First-principles data

CrNiRhPt (Pmmm)
functional: r2SCAN
log moment slope with log volume: 1.36
hydrostatic bulk modulus: 212 GPa

MnPtSe<sub>4</sub> (P2/m, No. 10)
functional: r²SCAN+rVV10
log moment slope with log volume: 0.09
hydrostatic bulk modulus: 18.2 GPa

NbMnNi<sub>2</sub> (P4/mmm, No. 123)
functional: r2SCAN
log moment slope with log volume: 1.55
hydrostatic bulk modulus: 175 GPa

α-CeIr<sub>2</sub>Si<sub>2</sub>
functional: r2SCAN
log moment slope with log volume: 2.51
hydrostatic bulk modulus: 154 GPa

CuMnAsS4 (Imma)
functional: r2SCAN
log moment slope with log volume: 1.23
hydrostatic bulk modulus: 80.5 GPa

V<sub>2</sub>WRu<sub>3</sub> (P4/mmm, No. 123)
functional: r2SCAN
log moment slope with log volume: 4.97
hydrostatic bulk modulus: 286 GPa

Mg2CoIr5B2 (P4/mbm)
functional: r2SCAN
log moment slope with log volume: 0.24
hydrostatic bulk modulus: 237 GPa

WFe<sub>3</sub>Si<sub>2</sub> (P4/mmm, No. 123)
functional: r2SCAN
log moment slope with log volume: 7.85
hydrostatic bulk modulus: 222 GPa

Nb3Mn2Al3 (Immm)
functional: r2SCAN
log moment slope with log volume: 1.34
hydrostatic bulk modulus: 120 GPa

VFeCoGe (F-43m, No. 216)
functional: r2SCAN
log moment slope with log volume: 3.38
hydrostatic bulk modulus: 215 GPa

Ta<sub>2</sub>FeCo<sub>3</sub> (R-3m, No. 166)
functional: r2SCAN
log moment slope with log volume: 1.84
hydrostatic bulk modulus: 204 GPa

Gd<sub>2</sub>Te<sub>4</sub>O<sub>11</sub> (C2/c, No. 15)
functional: r2SCAN
log moment slope with log volume: 0.01
hydrostatic bulk modulus: 53.2 GPa

ScCo2 (Fd-3m)
functional: r2SCAN
log moment slope with log volume: 1.33
hydrostatic bulk modulus: 140 GPa

TaMnAl (Imma)
functional: r2SCAN
log moment slope with log volume: 1.52
hydrostatic bulk modulus: 149 GPa

Sc<sub>2</sub>Mg<sub>2</sub>Fe (I4/mmm, No. 139)
functional: r2SCAN
log moment slope with log volume: 1.16
hydrostatic bulk modulus: 52.0 GPa

sarcopside Fe3(PO4)2 (P21/c)
functional: r²SCAN+U
log moment slope with log volume: 0.05
hydrostatic bulk modulus: 94.2 GPa

NiCu<sub>2</sub> (P-3m1, No. 164)
functional: r2SCAN
log moment slope with log volume: 3.97
hydrostatic bulk modulus: 182 GPa

AuBe5-type GdCu<sub>5</sub>
functional: r2SCAN
log moment slope with log volume: 0.05
hydrostatic bulk modulus: 119 GPa

Ti5TaIn2 (I4/mmm)
functional: r2SCAN
log moment slope with log volume: 3.51
hydrostatic bulk modulus: 114 GPa

Sr2YMn2O7 (P21/m, No. 11)
functional: r²SCAN+U
log moment slope with log volume: 0.45
hydrostatic bulk modulus: 155 GPa

EuPdSb (Pnma, No. 62)
functional: r2SCAN
log moment slope with log volume: 0.03
hydrostatic bulk modulus: 74.3 GPa

MnRhPdSn (I-4m2, No. 119)
functional: r2SCAN
log moment slope with log volume: 0.33
hydrostatic bulk modulus: 161 GPa

La<sub>3</sub>Al<sub>3</sub>Si (Imm2, No. 44)
functional: r2SCAN
log moment slope with log volume: 1.21
hydrostatic bulk modulus: 55.6 GPa

Mn<sub>2</sub>PdTe<sub>6</sub> (P-31m, No. 162)
functional: r²SCAN+rVV10
log moment slope with log volume: 0.60
hydrostatic bulk modulus: 38.4 GPa

La<sub>2</sub>Fe<sub>2</sub>GeSi (P4mm, No. 99)
functional: r2SCAN
log moment slope with log volume: 0.60
hydrostatic bulk modulus: 65.8 GPa

W2CoP3 (C2/m)
functional: r2SCAN
log moment slope with log volume: 8.98
hydrostatic bulk modulus: 200 GPa

Ti<sub>2</sub>RhPt (P4/mmm, No. 123)
functional: r2SCAN
log moment slope with log volume: 1.11
hydrostatic bulk modulus: 207 GPa

Ta<sub>4</sub>Mo<sub>3</sub>Fe (Pmmm, No. 47)
functional: r2SCAN
log moment slope with log volume: 4.41
hydrostatic bulk modulus: 227 GPa

ScCoPdIn (F-43m, No. 216)
functional: r2SCAN
log moment slope with log volume: 0.75
hydrostatic bulk modulus: 121 GPa

CrRuO4 (I41md, No. 109)
functional: r²SCAN+U
log moment slope with log volume: 0.67
hydrostatic bulk modulus: 226 GPa

Co<sub>3</sub>Pd (P6<sub>3</sub>/mmc, No. 194)
functional: r2SCAN
log moment slope with log volume: 0.32
hydrostatic bulk modulus: 206 GPa

Th<sub>2</sub>Mn<sub>12</sub>P<sub>7</sub> (P-6, No. 174)
functional: r2SCAN
log moment slope with log volume: 1.28
hydrostatic bulk modulus: 95.1 GPa